monoclinic (P21/c) HfO2 with N on 9.38% of the anion sites and compensating vacancies on 4.69% of the O sites, stress-free, Hf32O55N6 cell; PBEsol (remark: not checked against measurements); ΔE relative to the polar Pca2_1 phase -53.3 meV per formula unit
amorphous fluorinated silicon oxide (SiOF) with 7 at.% fluorine (simulation cell Si36F8O68), reaction Si-O + HF → Si-F + H-O of one molecule with one Si-O bond, for one representative 1.62 Å Si–O bond, attacked Si coordinated by 4 O, leaving O by 2 Si, Si–O–Si angle 142°; r2SCAN+rVV10 (remark: this method missed its lab check on reaction energies; the glass is a bond-switching model); net reaction energy E_rxn (reference: molecule in vacuum and empty glass matrix, negative values favorable) 0.02 eV
gaseous Si(OH)3(OCH3); ωB97X-D3(BJ); molecular dipole moment 0.38 D
EBCHDRu/NH3 thermal ALD process for Ru on Ru(10-15), doses: 10 Pa for 2 s then 100 Pa for 10 s, with 5 s purges, PhEt: ethylbenzene, chd: 1,3-cyclohexadiene; a mean-field microkinetic model on RPBE//rev-vdW-DF2 (worse than guessing on published processes) (remark: this model missed its lab check; every site acts as a step edge in the model; the precursor already loosens a ligand as it lands; the model has no sink for the precursor's carbon, so any that stays limits growth; no growth of Ru; that may be false, as this functional puts deposition too far uphill); net number of Ru atoms deposited per unit area per cycle at 100 °C 0.010 atoms/nm²
isolated Mo⁰–Xe⁰ atom pair, lowest-energy state found, zero impact parameter, as a function of c.m. collision energy; scalar-relativistic r2SCAN (remark: not checked against measurements); r_min at 1 eV 2.541 angstrom; r_min at 3 eV 2.242 angstrom; r_min at 10 eV 1.883 angstrom; r_min at 30 eV 1.584 angstrom; r_min at 100 eV 1.264 angstrom; r_min at 300 eV 0.980 angstrom
plasma-free ALD of Mo metal on Mo(110) by successive pulses of MoF5, HI and H2, doses: 10 Pa for 2 s then 100 Pa for 10 s then 100 Pa for 10 s, with 5 s purges; a mean-field microkinetic model on rev-vdW-DF2 (worse than guessing on published processes) (remark: this model missed its lab check; by-products leave only because the model's crowding weakens their binding; self-limited growth); net number of Mo atoms deposited per unit area per cycle at 300 °C 0.99 atoms/nm²; net number of Mo atoms deposited per unit area per cycle at 400 °C 2.8 atoms/nm²
HfCl4 on a suspended single layer of WS2, associative (non-dissociative) adsorption at 0.72 nm⁻²; RPA@PBEsol//r2SCAN+rVV10 (remark: not checked against measurements); adsorption energy (negative if bound) -0.40 eV
gaseous Co(PF3)3⁺, triplet, cation of: tris(trifluorophosphine)cobalt; ωB97X-D3(BJ); zero-point energy correction 0.879 eV
SiH3Cl adsorbed on the Si-terminated (111) face of CoSi2 after preadsorption of 5.4 SiCl species per nm², periodic surface cell of 1.12 square nanometres; rev-vdW-DF2; d_Si–H of the adsorbed species 1.49 angstrom; d_Si–Cl of the adsorbed species 2.08 angstrom
amorphous InGaZnO4 (a-InGaZnO4), O atom (bonded to 2 In and 2 Zn; 2.81 Å from the defect) at an O vacancy holding one H (charge -1; as H on metal; the missing O was bonded to 3 In and 1 Ga; nearest metals Ga at 1.5 Å, Zn at 1.9 Å, Ga at 2.2 Å, Zn at 3.2 Å and Ga at 3.3 Å); r²SCAN (remark: not checked against measurements; a learned potential made the glass; metals trap two of the electrons, and in HSE06 such forms are almost never as stable as charge +1; without the cell's charged background, about 0.2 eV higher per unit of positive charge; with the core hole its sign may differ); initial-state chemical shift of the O 1s binding energy from its mean in the defect-free film -0.62 eV; initial-state oxygen 1s core-electron binding energy minus that of the same atom without the defect -0.06 eV
corundum (Al2O3), point defect Co_{i}, charge +3, atom: Co with 6 O at 1.88 Å and 2 Al at 2.26 Å, part of the defect; r2SCAN ΔSCF (remark: such values missed their lab check, which had only other elements); Co 2p binding energy minus that of cobalt substituting for aluminum in charge state 0 1.69 eV; Co 2p initial-state CLS vs. Co_Al (q = 0) 1.86 eV; core-hole screening contribution to the Co 2p binding-energy shift with respect to substitutional Co_Al with charge 0 -0.17 eV
vanadium-doped tetragonal ZrO2 (P42/nmc), 12.5% of cation sites occupied by V, with compensating vacancies on 3.12% of cation sites, stress-free, Zr27V4O64 SQS supercell, one configuration; r²SCAN (remark: not checked against measurements; the tetragonal cell is distorted, and is tetragonal only on average); average high-frequency dielectric constant ε∞ 5.17
a 5-atom Mo cluster on bare C54-TiSi2(001), lowest form found, unreacted with the surface; r2SCAN+rVV10 (remark: this method missed its lab check; rests on an intact structure that is metastable against reacting with the surface; the thin slab distorts; the surface is metastable, as it has a lower form); energy gain per atom on clustering of isolated adatoms (positive if clustering is favourable) 0.84 eV; E_detach (one atom to an isolated adatom) 0.78 eV; energy per metal atom referenced to the bulk phase of the metal 1.27 eV; binding energy per atom relative to free atoms (positive = bound) 4.71 eV; fragmentation energy into adsorbed clusters of 3 and 2 atoms 1.79 eV
Al(N(CH3)2)3I adsorbed on Al-terminated θ-CuAl2(001); RPBE//rev-vdW-DF2 (remark: the same calculation in rev-vdW-DF2 missed its lab check); E_f [Al(s)/CH4(g)/NH3(g)/HI(g)/H2(g) references] 4.25 eV
a free-standing (111) film of 5 cation layers cut from polar orthorhombic (Pca21) ZrO2, polar axis c, at +3% biaxial strain, with 1 × (OH⁻ added on the positive face and H⁺ added on the negative face) per 49 Å² cell; r2SCAN+rVV10 (remark: not checked against measurements; sensitive to the arrangement of H); vacuum level difference between the polar faces (positive minus negative) 0.79 eV; change in ionization potential relative to the bare film (from the bulk VBM, averaged over both surfaces) -0.38 eV
ZrO2:Er (Pca2₁, 6.25% cation-site substitution, 1.56% of O sites vacant for charge balance), (111) film, 0% epitaxial strain, one Zr30Er2O63 SQS supercell; LDA (remark: not checked against measurements); a-axis lattice parameter 5.215 angstrom; b lattice parameter 5.031 angstrom; unit-cell parameter c 5.064 angstrom
nonpolar orthorhombic Pbcn polymorph of HfO2 at an Sr cation fraction of 3.12% and a compensating O-vacancy site fraction of 1.56%, -1% biaxial strain relative to the polar phase's (001) plane, lowest-energy orientation for this phase, one Hf31SrO63 SQS cell; r2SCAN+rVV10; average Bader charge per Sr atom 1.61 e; average Bader charge per Hf atom 2.73 e; average Bader charge per O atom -1.37 e
RuSi(110) (CsCl prototype, Ru/Si termination) with Mo on one Si site 2.1 Å deep; RPBE on rescaled rev-vdW-DF2 geometries (remark: the same calculation in rev-vdW-DF2 missed its lab check on pure metals); E_sub (Mo replacing Si, solid Mo and Si as references) 1.57 eV; E_seg (vs. equivalent site 4.2 Å deep, negative when this site is preferred) -0.58 eV
wurtzite GaN [P6_3mc, #186], (F_{i} + Al_{Ga}) complex, charge +1, Cs symmetry, local vibrational mode: the highest of 7; RPBE at r2SCAN's lattice; harmonic frequency 781 cm-1
bare Ru(0001) vs. methylated a-SiO2 as a SiOCH model (2.8 nm⁻² Si-CH3, 1.4 nm⁻² OH), initial uptake of RuO4 after the inhibitor acetic acid (100 Pa; a layer with a one-molecule gap in each cell wherever it stays, which leaves SiOCH with none), precursor pressure of 10 Pa; transition-state theory on rev-vdW-DF2//r2SCAN+rVV10 (no better than guessing on published processes) (remark: this method missed its lab check on sticking probabilities; first steps on ideal surfaces, not a film's selectivity; one patch of a glass that a learned potential made; the slab may have a lower form; this approach missed its lab check on selectivity; uptake on Ru(0001) is rough; uptake on SiOCH may be too low); log10 uptake rate on Ru(0001) minus log10 uptake rate on SiOCH at 150 °C 13.8; log10 uptake rate on Ru(0001) minus log10 uptake rate on SiOCH at 250 °C 11.9; log10 uptake rate on Ru(0001) minus log10 uptake rate on SiOCH at 350 °C 10.6
MoP (10-15) twin boundary (WC type); PBEsol + Landauer transport (remark: the same calculation in r2SCAN missed its lab check on pure metals' clean boundaries; a lower structure may exist); ASR (area-specific resistance) 1.73 fΩ m²; 1 − T̄ (T̄ = mean electron transmission probability) 56.5 %; G/A (Landauer) 0.3258 ×10¹⁵ S/m²
the gas-phase dissociative electron attachment e⁻ + TaCl3(OtBu) → TaCl2(OtBu) + Cl⁻; B2GP-PLYP-D3(BJ)//ωB97X-D3(BJ) (remark: not checked against measurements); thermochemical threshold at 0 K 0.83 eV
germanium-doped tetragonal-phase Hf0.5Zr0.5O2 (P42/nmc), doping level 6.25% of cation sites, stress-free, Hf15Zr15Ge2O64 SQS supercell, one configuration; r²SCAN (remark: not checked against measurements; the cell is held, and may deform if free); average high-frequency dielectric constant ε∞ 4.84
aqueous half-reaction [VO(OH)3] + H2O + e⁻ ⇌ [VO(OH)3(H2O)]⁻; ωB97M-V/C-PCM//B3LYP-D4 with no outer waters and a literature proton hydration energy (remark: the same calculation in ωB97M-V/SMD missed its lab check); standard reduction potential vs. SHE 0.04 V